HSE06 predicts that a substitutional fluorine impurity (F_O) in low-density (5.53 g cm⁻³) amorphous InGaZnO4 (remark: a learned potential made the glass; not checked against measurements; some of the neutral vacancies are shallow in r2SCAN, and may ionise in a larger cell) has a standard deviation over sites of the Fermi level, counted upwards from the conduction band minimum, at which the ion takes two electrons and parts into a neutral O vacancy and a distant ion (charge +1) of 0.19 eV. r²SCAN gives Cl on O's site in amorphous Ga-Zn oxide (Ga:Zn = 2:1) (remark: a learned potential made the glass; not checked against measurements) a standard deviation over sites of the Fermi level, counted upwards from the conduction band minimum, at which the ion takes two electrons and parts into a neutral O vacancy and a distant ion (charge +1) of 0.37 eV. HISS gives chlorine incorporated in place of oxygen in an amorphous oxide of In, Ga and Zn in the atomic ratio 3:2:1 (remark: a learned potential made the glass; not checked against measurements; some of the neutral vacancies are shallow in r2SCAN, and may ionise in a larger cell) a standard deviation over sites of the Fermi level, counted upwards from the conduction band minimum, at which the ion takes two electrons and parts into a neutral O vacancy and a distant ion (charge +1) of 0.32 eV.